We ran SCAN on TaRuN2 (space group P-6m2) and found that its density of states within about 0.2 eV of the Fermi level is 0.897 states/eV per atom and its mean Fermi velocity is 2.649 10⁵ m/s.
When the Pt-In-Bi compound Pt6InBi (space group P4/mmm) (+1.5% uniaxial strain along [001], other dimensions held) is calculated with PBE, the density of states within about 0.2 eV of the Fermi level is 0.445 states/eV per atom, the energy relative to the unstrained cell is 2.606 meV/atom and the uniaxial stress, positive in tension is 3.224 GPa.
We ran LDA on HfTiN (hafnium titanium nitride) (space group Pmn2_1) (+1.6% uniaxial strain along [010], other dimensions held) and found that its density of states within about 0.2 eV of the Fermi level is 0.484 states/eV per atom.
We ran LDA on HfPb4Ge5 (hafnium lead germanide) (space group I-4) and found that its density of states within about 0.2 eV of the Fermi level is 0.170 states/eV per atom.
We ran revTPSS on RuPC (space group Pmm2) and found that its density of states within about 0.2 eV of the Fermi level is 0.440 states/eV per atom.
When YC2 (yttrium carbide) (space group P6/mmm) (on the lattice of YB2) is calculated with PBEsol, the density of states within about 0.2 eV of the Fermi level is 0.456 states/eV per atom.
We ran RPBE on BaSrZn2Ge2 (space group P-6m2) and found that its density of states within about 0.2 eV of the Fermi level is 0.345 states/eV per atom.
When SiGe (space group P6_3/mmc) is calculated with LDA, the density of states within about 0.2 eV of the Fermi level is 0.365 states/eV per atom, the mean Fermi velocity is 10.95 10⁵ m/s and the energy relative to the Cm structure is 281.8 meV/atom.